First-principles data

[r2SCAN+rVV10] C2/m BaBiO3(010) on P42/mnm TiO2(110): work per unit area to separate the interface into two free surfaces = 1.70 J m-2, shortest nearest-neighbor distance across the interface = 1.79 angstrom, interfacial dipole shift = -1.45 eV
[r2SCAN+rVV10] P6₃mc CdS (11-20) covered by C2/m HgCdO₂ (100): work per unit area to separate the interface into two free surfaces = 0.553 J m-2, shortest nearest-neighbor distance across the interface = 2.28 angstrom, interfacial dipole shift = -0.388 eV
[r2SCAN+rVV10] I4/mmm TiH₂ (112) covered by Fddd TiGe₂ (010), coincidence cell 3: work per unit area to separate the interface into two free surfaces = 1.62 J m-2, shortest nearest-neighbor distance across the interface = 2.34 angstrom, interfacial contact potential = 1.34 eV
[r2SCAN+rVV10] Fm-3m Cs2ZrCl6(110) on F-43m AlAs(110): work per unit area to separate the interface into two free surfaces = 0.157 J m-2, shortest nearest-neighbor distance across the interface = 2.44 angstrom, interfacial dipole shift = -0.868 eV
[r2SCAN+rVV10] Fm-3m Cu (110) covered by P4/mbm YB₄ (100), coincidence cell 2: work per unit area to separate the interface into two free surfaces = 2.80 J m-2, shortest nearest-neighbor distance across the interface = 2.00 angstrom, interfacial contact potential = -0.836 eV
[r2SCAN+rVV10] P6₃/mmc BaAgP (10-10) covered by I4₁/amd HfSiO₄ (110): work per unit area to separate the interface into two free surfaces = 0.423 J m-2, shortest nearest-neighbor distance across the interface = 2.30 angstrom, interfacial dipole shift = 0.602 eV
[r2SCAN+rVV10] Fm-3m Ag(111) on I41/a SrWO4(101), fit 3 (remark: this method failed a lab check: work of separation): work per unit area to separate the interface into two free surfaces = 0.517 J m-2
[r2SCAN+rVV10] Pcca BiGaO₃ (001) covered by Pnma Ca₂Sn (001), coincidence cell 2: work per unit area to separate the interface into two free surfaces = 1.43 J m-2, shortest nearest-neighbor distance across the interface = 2.19 angstrom, interfacial dipole shift = -1.40 eV
[r2SCAN+rVV10] Fd-3m LaRu2(100) on I-4 Cu2ZnSnS4(100) (remark: this method failed a lab check: work of separation): work per unit area to separate the interface into two free surfaces = 2.81 J m-2
[r2SCAN+rVV10] Pm-3m PbTiO₃ (100) covered by F-43m GaAs (110), coincidence cell 3: work per unit area to separate the interface into two free surfaces = 0.717 J m-2, shortest nearest-neighbor distance across the interface = 1.95 angstrom, interfacial dipole shift = 0.452 eV
[r2SCAN+rVV10] R-3 MgTiO3(0001) on P63/mmc Al5C3N(0001): work per unit area to separate the interface into two free surfaces = 0.911 J m-2, shortest nearest-neighbor distance across the interface = 2.04 angstrom, interfacial dipole shift = -0.750 eV
[r2SCAN+rVV10] P4₂/mnm MgF₂ (110) covered by Pnma TcP₃ (100): work per unit area to separate the interface into two free surfaces = 0.418 J m-2, shortest nearest-neighbor distance across the interface = 2.24 angstrom, interfacial dipole shift = -0.00497 eV
[r2SCAN+rVV10] C2/c BiVO₄ (11-1) covered by R-3m B₆As (01-12): work per unit area to separate the interface into two free surfaces = 2.21 J m-2, shortest nearest-neighbor distance across the interface = 1.40 angstrom, interfacial dipole shift = 1.32 eV
[r2SCAN+rVV10] I4/mmm Ca₂ZnN₂ (001) covered by Fm-3m Ag (111) (remark: this method failed a lab check: work of separation): work per unit area to separate the interface into two free surfaces = 0.886 J m-2
[r2SCAN+rVV10] Pn-3m Cu₂O (111) covered by Fddd Ag₂SeO₄ (001): work per unit area to separate the interface into two free surfaces = 1.33 J m-2, shortest nearest-neighbor distance across the interface = 1.87 angstrom, interfacial dipole shift = 0.485 eV
[r2SCAN+rVV10] P2₁ HfZrO₄ (001) [ferroelectric hafnia (100)] covered by P-42₁c Pd₄S (001) (remark: this method failed a lab check: work of separation): work per unit area to separate the interface into two free surfaces = 1.39 J m-2